{"formula": "zincblende cadmium(II) sulfide", "sg": "F-43m", "xc": "DFT (PBE)", "remark": "doubtful: it includes the strain energy of another functional's geometry", "energy difference ΔE with respect to the wurtzite phase [meV per atom]": 1.12}
{"formula": "zinc(II) oxide", "sg": "F-43m", "xc": "PET-OMAD-S (machine-learned potential)", "energy difference ΔE with respect to the wurtzite phase [meV per atom]": 5.52}